AlB2-type niobium diboride (No. 191); r²SCAN; bulk modulus: 297 GPa
CoAgCuAl (Pmmm); MACE-MPA-0 (machine-learned potential); bulk modulus: 134 GPa
lithium yttrium scandium sulfide (Li$_{2}$YScS$_{4}$) (No. 10); PBEsol; bulk modulus: 57 GPa
nickel chromium aluminum oxide (Ni$_{2}$CrAl$_{3}$O$_{8}$) (No. 166); rigid-ion Morse (force field); bulk modulus: 214 GPa
aluminium oxybromide (No. 59); PET-OMAD-S+D3(BJ) (machine-learned potential); bulk modulus: 61 GPa
manganese cobalt titanium silicide (MnCoTiSi$_{2}$) (No. 119); PBEsol; bulk modulus: 180 GPa
In4BP5 (I-4m2); PBEsol; bulk modulus: 76 GPa
MoSeTe (No. 12); rVV10; bulk modulus: 41 GPa
Hf5C4O (R-3m), on the lattice of Ti5C4O; MACE-MPA-0 (machine-learned potential); bulk modulus: 538 GPa
Ta4P5 (I4/m); SevenNet-l3i5 (machine-learned potential); bulk modulus: 125 GPa
chromium iron rhodium germanide (CrFeRhGe) (No. 216); MACE-MPA-0 (machine-learned potential) (remark: doubtful: the cell is unstable against strain in DFT); bulk modulus: 169 GPa
CoCuAl intermetallic (No. 156); r²SCAN; bulk modulus: 144 GPa
BaMg$_{2}$LaFe intermetallic (No. 74), Imma-type ordering; PET-OMat-S (machine-learned potential); bulk modulus: 33 GPa
W5Rh (P4/mmm); r²SCAN (remark: doubtful); bulk modulus: 305 GPa
cobalt palladium nickel silicide (CoPd$_{2}$NiSi$_{4}$) (No. 6); MACE-MPA-0 (machine-learned potential); bulk modulus: 163 GPa
La$_{2}$Zn$_{5}$Ga$_{3}$ intermetallic (No. 115); PBEsol; bulk modulus: 80 GPa
WCoPt$_{6}$ intermetallic (No. 69); EAM (force field); bulk modulus: 257 GPa
titanium iridium nickel germanide (TiIrNi$_{2}$Ge$_{2}$) (No. 99); r²SCAN; bulk modulus: 194 GPa
Ti2NbAl (P4/mmm); r²SCAN; bulk modulus: 128 GPa
indium gallium selenide (InGaSe$_{2}$) (No. 156); HSE06+D3; bulk modulus: 19 GPa
Hf4N2AsS (P-6m2); MACE-MPA-0 (machine-learned potential); bulk modulus: 159 GPa
C$_{4}$MoNbSi$_{2}$ (No. 156); PBEsol; bulk modulus: 210 GPa
V$_{2}$Fe intermetallic (No. 139), lattice parameters set to V$_{2}$Ru values; PET-OMat-S (machine-learned potential); bulk modulus: 175 GPa
indium gallium aluminum antimonide (In$_{3}$GaAl$_{2}$Sb$_{6}$) (No. 8), 67% unlike-species pairs, Cm ordering; PET-MAD-S 1.6 (machine-learned potential); bulk modulus: 45 GPa
strontium iridium indium oxide (Sr$_{2}$IrInO$_{6}$) (No. 12); MACE-MPA-0 (machine-learned potential); bulk modulus: 134 GPa
rubidium thallium mercury antimonide (RbTlHg$_{2}$Sb$_{2}$) (No. 164); r²SCAN; bulk modulus: 26 GPa
nickel disulphide (No. 164); BEEF-vdW; bulk modulus: 44 GPa [measured: NiS2 (vaesite, Pa-3): bulk modulus 109 GPa (linear P-V fit to 4 GPa, static compression)]
Al$_{5}$In$_{2}$P$_{5}$Sb$_{2}$ (No. 160); MACE-MPA-0 (machine-learned potential); bulk modulus: 73 GPa
CaY2GaO (P4/mmm); PBEsol; bulk modulus: 81 GPa
CsKHgPb intermetallic (No. 40); PBEsol; bulk modulus: 12 GPa
rubidium silver platinum fluoride (RbAgPtF$_{6}$) (No. 149); PET-MAD-S 1.6 (machine-learned potential); bulk modulus: 24 GPa
MnRh5Ag2 (I4/mmm); MACE-MPA-0 (machine-learned potential) (remark: not the ground state); bulk modulus: 160 GPa